{"compound": "potassium aluminum double tungstate", "space_group": "P-3m1", "method": "r²SCAN", "ρ [g/cm³]": 4.96, "decomposition energy ΔE_d (compound minus competing phases) [meV/atom]": 11, "cohesive energy [eV/atom]": 6.15}
{"compound": "Li3LaSbAs", "space_group": "P2/m", "method": "r²SCAN", "magnetic moment [μ_B/atom]": 0.0}
{"compound": "YMg2InTe4 (yttrium magnesium indium telluride)", "space_group": "R3m", "method": "r2SCAN+rVV10", "calculated minimum direct band gap [eV]": 1.95}
{"compound": "HgCdSiTe4", "space_group": "I-4", "method": "r2SCAN+rVV10", "magnetic moment [μ_B/atom]": 0.0}
{"compound": "Rb2ZnSnS4 (rubidium zinc tin sulfide)", "space_group": "I-4", "method": "PBEsol", "formation energy [eV/atom]": -0.9}
{"compound": "paraelectric hexagonal YGaO3", "method": "r²SCAN", "remark": "without LO-TO splitting", "highest phonon wavenumber at q = 0 (without LO–TO splitting) [cm^-1]": 732}
{"compound": "zinc nitride fluoride", "space_group": "Pmc2_1", "method": "r2SCAN+rVV10", "formation energy [eV/atom]": -1.0}
{"compound": "CaPd", "space_group": "Cmcm", "method": "r²SCAN", "magnetic moment [μ_B/atom]": 0.0}
{"compound": "NiSiTe", "space_group": "F-43m", "method": "r²SCAN", "magnetic moment [μ_B/atom]": 0.0}
{"compound": "intermetallic HfTiV2Ga2", "space_group": "Amm2", "method": "r²SCAN", "spin polarization of the current (negative for minority spin) [%]": 16}
{"compound": "KScSn2O6", "space_group": "C2/m", "method": "r²SCAN", "magnetic moment [μ_B/atom]": 0.0}
{"compound": "NH4CuMoS4", "space_group": "I-4", "method": "r2SCAN+rVV10", "average volume per atom [Å3/atom]": 15}